AFQMC on cohesion (with the RPA's size correction) gives CaPbTe2 (P4/mmm) an atomisation energy per atom calculated with AFQMC of 3.617 eV/atom and a relative correlation contribution to the cohesive energy of 43 %. r2SCAN predicts that Ba2Ir3O8 (C2/m) has a volume of 15 A^3/atom. r2SCAN gives KReO4 (I41/a) a net magnetization of 0.0 μB/atom. r2SCAN predicts that Ba3SrO4 (Pm-3m) has a formation energy per atom of -2.8 eV/atom. r²SCAN+D4 gives C18H14O2N4 (C2/c) a formation energy per atom of -0.1 eV/atom. r²SCAN+U gives MgV5O10 (P1) a shear elastic modulus of 76 GPa and a Young's modulus E of 195 GPa. r2SCAN predicts that NaYZrS4 (P2/m) has a formation energy per atom of -1.9 eV/atom. r²SCAN+U gives RbV4O8 (C2/m) a mass density of 4.68 g cm⁻³ and a signed distance to the hull of all other phases (positive above) of 8 meV/atom. HSE06 gives BaPdS2 (Cmcm) a theoretical smallest valence-to-conduction band separation at the same k-point of 1.50 eV, a theoretical E_gap with SO coupling of 1.49 eV, a mass density of 4.93 g cm⁻³ and a signed distance to the hull of all other phases (positive above) of -4 meV/atom. HSE06 gives Na3BO3 (sodium orthoborate) (P2_1/c) a theoretical smallest valence-to-conduction band separation at the same k-point of 4.92 eV. r2SCAN gives Zr3Se4 (Cmmm) a shear elastic modulus of 42 GPa and a Young's modulus E of 108 GPa. HSE06 gives Ca5O4(OH)2 (P-3m1) a theoretical smallest valence-to-conduction band separation at the same k-point of 5.76 eV.